Simulation summary

DFT (PBEsol) run on Pb substituting for Cu at the Σ5 (210)[001] symmetric tilt grain boundary in fcc Cu, one Pb atom per 0.14 nm² of boundary, pulled along its normal at 0 K with the lateral lattice held, 30-site bicrystal 3.6 Å across at its narrowest with boundaries 12 Å apart, strain counted from the clean bicrystal's length, tension positive finished: σn at ε = 0% = -13.9 GPa, σn at ε = 3% = -6.9 GPa, σn at ε = 6% = -1.0 GPa, σn at ε = 9% = 3.6 GPa, σn at ε = 12% = 6.7 GPa, σn at ε = 15% = 8.4 GPa
RPBE run on Σ7 (321)[-111] symmetric tilt grain boundary in fcc Al, loaded normal to the GB at 0 K, lateral dimensions fixed, 52-site bicrystal, minimum width 4.9 Å, GB spacing 14 Å, 450 eV cutoff, strain relative to the clean bicrystal length, tension positive finished: σn at ε = 0% = 0.4 GPa, σn at ε = 3% = 3.0 GPa, σn at ε = 6% = 4.8 GPa, σn at ε = 9% = 6.2 GPa, σn at ε = 12% = 7.1 GPa, σn at ε = 15% = 7.9 GPa
DFT (r2SCAN) run on perfect crystal of bcc Mo, stretched perpendicular to the (114) plane at 0 K, zero lateral and shear strain, smallest unit cell, which cannot slip, positive values tensile finished: σn at ε = 18% = 41.1 GPa, σn at ε = 21% = 41.8 GPa, σn at ε = 24% = 41.9 GPa, σn at ε = 24.75% = 41.9 GPa, σn at ε = 25.5% = 41.9 GPa, σn at ε = 27% = 41.8 GPa
DFT (PBEsol) run on interstitial P at the Σ7 (321)[-111] symmetric tilt grain boundary in bcc W, one P per 0.38 nm² of grain boundary, 0 K tensile test along the boundary normal without Poisson contraction, 60-site bicrystal, smallest width 5.5 Å, boundary separation 13 Å, strain referenced to the pristine bicrystal length, tensile positive (remark: not fully relaxed) finished: σn at ε = 15.75% = 21.2 GPa, σn at ε = 16.5% = 21.5 GPa, σn at ε = 18% = 21.9 GPa
RPBE run on perfect crystal of fcc Ir, stretched perpendicular to the (111) plane at 0 K, zero lateral and shear strain, smallest unit cell, which cannot slip, positive values tensile finished: σn at ε = 0% = 0.2 GPa, σn at ε = 3% = 17.1 GPa, σn at ε = 6% = 29.6 GPa, σn at ε = 9% = 38.3 GPa, σn at ε = 12% = 43.8 GPa, σn at ε = 15% = 46.6 GPa
DFT (PBEsol) run on perfect crystal of CsCl-type IrAl, stretched perpendicular to the (111) plane at 0 K, zero lateral and shear strain, smallest unit cell, which cannot slip, positive values tensile finished: σn at ε = 0% = 0.0 GPa, σn at ε = 3% = 11.1 GPa, σn at ε = 6% = 19.0 GPa, σn at ε = 9% = 24.6 GPa, σn at ε = 12% = 28.7 GPa, σn at ε = 15% = 31.6 GPa